Task: estimate the HISS result for the (110) facet of Zr4NiZn3 (space group P4/mmm, No. 123) (film thickness 9.2 Å) (remark: doubtful: it includes the strain energy of another functional's geometry).
Answer: surface energy 1.79 J/m2

Task: estimate the PET-OMAD-S (machine-learned potential) result for the (11-20) facet of RhAl3 (space group P6_3/mmc, No. 194) (film thickness 8.5 Å).
Answer: surface energy 1.30 J/m2

Q: What does PBEsol give for the (100) surface of Pd8Al2Sb (space group C2/m) (6.6 Å film)?
A: The surface energy is 1.88 J/m2.

Task: estimate the LDA result for the (110) facet of ScNi2Zn (space group P4/mmm, No. 123) (film thickness 11.0 Å) (remark: doubtful: it includes the strain energy of another functional's geometry).
Answer: surface energy 1.55 J/m2

Q: What does mBEEF give for the (0001) facet of Y2Pt6Si (space group R-3m, No. 166) (film thickness 11.5 Å) (remark: doubtful: it includes the strain energy of another functional's geometry)?
A: The surface energy is 0.91 J/m2.

Q: What does optB88-vdW give for the (100) surface of Sr2As (space group I4/mmm) (11.9 Å film) (remark: doubtful: it includes the strain energy of another functional's geometry)?
A: The surface energy is 0.57 J/m2.

Q: What does PET-MAD-S 1.6 (machine-learned potential) give for the (010) surface of Cs2BaI4 (space group C2/m) (10.1 Å film)?
A: The surface energy is 0.22 J/m2.

Task: estimate the PBEsol result for the (001) facet of Zr4N5 (space group C2/m, No. 12) (film thickness 6.8 Å).
Answer: surface energy 1.38 J/m2

Task: estimate the LDA result for the (11-20) facet of Cu3Sn (space group P6_3/mmc, No. 194) (film thickness 8.2 Å) (remark: doubtful: it includes the strain energy of another functional's geometry).
Answer: surface energy 1.63 J/m2

Task: estimate the MACE-MPA-0 (machine-learned potential) result for the (10-10) facet of BaCu2Si (space group P6_3/mmc, No. 194) (film thickness 10.7 Å).
Answer: surface energy 0.92 J/m2

Task: estimate the HSE06 result for the (100) facet of YPt2Cu (space group I4/mmm, No. 139) (film thickness 4.1 Å) (remark: doubtful: it includes the strain energy of another functional's geometry).
Answer: surface energy 1.52 J/m2

Q: What does MS1 give for the (11-20) facet of InSn2Te3 (space group P-3m1, No. 164) (film thickness 4.4 Å) (remark: doubtful: it includes the strain energy of another functional's geometry)?
A: The surface energy is 0.19 J/m2.

Task: estimate the vdW-DF2 result for the (110) facet of V5MoFe4 (space group P4/mmm, No. 123) (film thickness 8.2 Å) (remark: doubtful: it includes the strain energy of another functional's geometry).
Answer: surface energy 2.05 J/m2

Q: What does HISS give for the (010) surface of CdAs2 (space group Pna21) (8.5 Å film) (remark: doubtful: it includes the strain energy of another functional's geometry)?
A: The surface energy is 0.85 J/m2.

Q: What does HSE06 give for the (100) facet of Ir8Co (space group I4/mmm, No. 139) (film thickness 12.1 Å) (remark: doubtful: it includes the strain energy of another functional's geometry)?
A: The surface energy is 2.42 J/m2.

Task: estimate the r2SCAN result for the (100) facet of iridium monoboride (IrB) (space group Cmcm, No. 63) (film thickness 4.0 Å).
Answer: surface energy 2.61 J/m2

Task: estimate the HSE06 result for the (101) facet of scheelite-type yttrium vanadate (film thickness 13.7 Å).
Answer: surface energy 0.94 J/m2

Q: What does HISS give for the (100) facet of CaRuSn (space group P4/nmm, No. 129) (film thickness 9.0 Å) (remark: doubtful: it includes the strain energy of another functional's geometry)?
A: The surface energy is 1.30 J/m2.

Task: estimate the PET-OMat-S (machine-learned potential) result for the (110) surface of LaPt2SnP (space group P4/nmm) (8.9 Å film).
Answer: surface energy 0.77 J/m2

Task: estimate the PBEsol result for the (311) facet of MoCr (space group Fd-3m, No. 227) (film thickness 5.4 Å).
Answer: surface energy 3.57 J/m2

Q: What does SevenNet-l3i5 (machine-learned potential) give for the (110) facet of ordered NaCl0.8Br0.2 (space group C2/m, No. 12) (film thickness 3.8 Å)?
A: The surface energy is 0.32 J/m2.

Q: What does PET-OMat-S (machine-learned potential) give for the (110) facet of L21 ThAu2In (film thickness 12.5 Å)?
A: The surface energy is 0.92 J/m2.

Task: estimate the PET-OMat-S (machine-learned potential) result for the (10-11) facet of LiSnAs (space group R-3m, No. 166) (film thickness 14.4 Å).
Answer: surface energy 0.31 J/m2

Q: What does PBEsol give for the (100) facet of IrRhNi2 (space group I-4m2, No. 119) (film thickness 7.2 Å)?
A: The surface energy is 2.89 J/m2.